Computed values

Calculations on the gas-phase reaction HfCpF3 → HfCpF2 + F with a collision-limit estimate on CCSD(T)//PBE0-D3(BJ) (remark: not checked against measurements) yield an upper limit of log10 k∞ (k∞ in s⁻¹) at 200 °C of -55.0, an upper limit of log10 k∞ (k∞ in s⁻¹) at 300 °C of -42.5 and an upper limit of log10 k∞ (k∞ in s⁻¹) at 400 °C of -33.6. Calculations on the gas-phase reaction [ZnMe(OH)]2 → 2 ZnMe(OH) with a collision-limit estimate on CCSD(T)//PBE0-D3(BJ) (remark: not checked against measurements) yield an upper limit of log10 k∞ (k∞ in s⁻¹) at 200 °C of 1.5. Calculations on the gas-phase reaction Al(SiH3)Cl2 → Al(SiH3)Cl + Cl with a collision-limit estimate on CCSD(T)//PBE0-D3(BJ) (remark: not checked against measurements) yield an upper limit of log10 k∞ (k∞ in s⁻¹) at 200 °C of -36.2, an upper limit of log10 k∞ (k∞ in s⁻¹) at 300 °C of -26.9 and an upper limit of log10 k∞ (k∞ in s⁻¹) at 400 °C of -20.4. Calculations on the gas-phase reaction W(PF3)5 → W(PF3)4 + PF3 with a collision-limit estimate on r²SCAN-D4//PBE0-D3(BJ) (remark: not checked against measurements) yield an upper limit of log10 k∞ (k∞ in s⁻¹) at 200 °C of -2.8, an upper limit of log10 k∞ (k∞ in s⁻¹) at 300 °C of 1.0 and an upper limit of log10 k∞ (k∞ in s⁻¹) at 400 °C of 3.7.